Calculated properties

the reaction N2H4* → 2 NH2* on Ru(0001) precovered with 5.9 CH3 per nm², 1.02 nm² cell by harmonic transition-state theory on RPBE//rev-vdW-DF2 (remark: any barrier to entering the layer is left out) => log10 of the reaction probability per collision from the gas (300 °C, if the layer doesn't block it) -4.8
the reaction MoCp(CO)2(NO)* → Mo(cyclo[CCHCHCHCH])(CO)2(NO)* + H* on Mo(321) precovered with 10.8 H per nm², 1.67 nm² cell by harmonic transition-state theory on rev-vdW-DF2 (remark: this method missed its lab check on clean surfaces' barriers; may be too fast, as any rise to the separated fragments isn't counted) => log10 of the reaction probability per collision from the gas (300 °C, if the layer doesn't block it) 0.0
reaction N2H4* → 2 NH2* on Ir(111) precovered with 1.9 hfac per nm², 1.61 nm² cell, hfac: hexafluoroacetylacetonate by harmonic transition-state theory on RPBE//rev-vdW-DF2 (remark: the barrier may be too low, as DFT didn't follow the whole path; any barrier to entering the layer is left out) => log10 of the reaction probability per collision from the gas (300 °C, if the layer doesn't block it) -1.2
reaction Rh(acac)(cod)* → Rh(cod)* + acac* on Rh(111) precovered with 5.7 NH per nm², 1.57 nm² cell, acac: acetylacetonate, cod: 1,5-cyclooctadiene by harmonic transition-state theory on optB88-vdW//rev-vdW-DF2 (remark: the same calculation in rev-vdW-DF2 missed its lab check on clean surfaces' barriers; any barrier to entering the layer is left out; may be too fast, as any rise to the separated fragments isn't counted) => log10 of the reaction probability per collision from the gas (300 °C, if the layer doesn't block it) -3.9